Simulation summary

According to PBEsol, MgCu2GeTeSe3 [Cm, #8] (remark: without LO-TO splitting) has a highest zone-center phonon of 280 cm⁻¹.

According to vdW-DF3-opt1, LaInF6 [Fm-3m, #225] ((001) in-plane biaxial strain of +2%, no out-of-plane cell relaxation) (remark: without LO-TO splitting) has a highest zone-center phonon of 547 cm⁻¹.

At the r²SCAN level, Mg2SeTe [P3m1] (remark: without LO-TO splitting) shows a highest zone-center phonon of 295 cm⁻¹.

At the PBEsol level, BaAu2SiTe3Se [P1] (+0.8% uniaxial strain along [100]) (remark: without LO-TO splitting) shows a highest zone-center phonon of 374 cm⁻¹.

At the r2SCAN+D3(BJ)-ATM level, Be2PN3 [Cmc21] (+1.5% uniaxial strain along [001], other dimensions held) (remark: without LO-TO splitting) shows a highest zone-center phonon of 1023 cm⁻¹.

At the HSE06 level, LiMoOsAl [F-43m] (-1.2% biaxial strain in the (001) plane) (remark: without LO-TO splitting) shows a highest zone-center phonon of 492 cm⁻¹.

According to r²SCAN, ordered Sn0.25Si0.75 [P-4m2, #115] (remark: without LO-TO splitting) has a highest zone-center phonon of 458 cm⁻¹.

At the PET-MAD-S 1.6 (machine-learned potential) level, Zr2TiAg [P4_2/mmc, #131] (remark: without LO-TO splitting) shows a highest zone-center phonon of 244 cm⁻¹.